Formula, Case, Theory, Remark, Result
R3m InGaZnO4 with Mg substituted for 6.25% of the Zn atoms (7.7×10²⁰ cm⁻³), "crystal with Ga and Zn in separate layers, periodic array of neutral dopants, at the undoped r2SCAN lattice, no spin-orbit coupling", DFT-r2SCAN, not checked against measurements, "dopant scattering potential for electrons (rms matrix element times cell volume, between states 0.60 Å⁻¹ apart and 1.09 eV from the band edge) 18 eV Å³"
amorphous oxide with a metal composition of In:Ga:Zn = 1:3:6, "O atom (bonded to 1 Ga and 2 Zn; 2.55 Å from the defect) at an O vacancy holding one H (charge -1; as H on metal; the missing O was bonded to 2 Ga and 1 Zn; nearest metals Ga at 1.8 Å, Zn at 2.0 Å, Ga at 2.4 Å, Zn at 2.5 Å and Zn at 3.1 Å)", DFT-r2SCAN, "not checked against measurements; a learned potential made the glass; it may ionize in a larger cell; metals trap two of the electrons, and in HSE06 such forms are almost never as stable as charge +1; without the cell's charged background, about 0.2 eV higher per unit of positive charge; with the core hole its sign may differ", initial-state O 1s binding-energy shift (relative to its element's mean in the defect-free film) -0.46 eV; initial-state O 1s binding-energy shift (relative to the same atom without the defect) -0.21 eV
the Rh adatom on Rh/Si-terminated MnP-type RhSi(010), ideal cut, RPBE, not checked against measurements, "effective formation energy (against the bulk, stoichiometric crystal at 300 °C) 0.34 eV"
gaseous CHF2Cl, name: chlorodifluoromethane, CCSD(T)//ωB97X-D3(BJ), not checked against measurements, adiabatic electron affinity (the anion is in loosely held pieces) 0.45 eV
the reaction SiFN(CH3)2* → N(CH3)2* + SiF* on Si-terminated Mo3Si(110), -, r2SCAN+rVV10//rev-vdW-DF2, the same calculation in rev-vdW-DF2 missed its lab check, activation barrier from the adsorbed reactant 0.74 eV
heavily Al-doped Si3Ge (P-4m2) with 6.25% substitution on the Ge sublattice (7.5×10²⁰ cm⁻³), "ordered alloy, periodic array of neutral dopants, at the undoped r2SCAN lattice, no spin-orbit coupling", HSE06 on r2SCAN geometries, not checked against measurements, energy of the conduction valley at 0.33 of the way from Γ to Z relative to the band edge (undoped host) 0.179 eV; change on doping in the energy of the conduction valley at 0.33 of the way from Γ to Z relative to the band edge -0.024 eV
H2O on Rh(111) with 6.0 preadsorbed Cl atoms per nm², 1.01 nm² cell, rev-vdW-DF2, this method missed its lab check on clean surfaces, adsorption energy (negative if bound) -0.66 eV; change in adsorption energy from the clean surface (positive if weaker) -0.16 eV
"clean Si(001)-2×1, strained by −3.0% in its plane", "reaction SiH3CH3(g) → SiH2CH3* + H* (dissociative adsorption) at the two atoms of one dimer (bare Si and bare Si), 2.22 nm² cell", HSE06-D3(BJ)//r2SCAN+rVV10, not checked against measurements, adsorption energy before reaction (negative if bound) -0.71 eV; reaction energy (from the separated reactants to the product) -2.39 eV